Simulation summary

Q: What does GGA-PBEsol give for Sb diffusion in bulk fcc Ir (remark: the same calculation in r2SCAN missed its lab check)?
A: The energy of the substitutional Sb above the most stable state of Sb there is 0.00 eV and the energy of the pair of substitutional Sb and a vacancy on Ir sites above the most stable state of Sb there is 1.26 eV.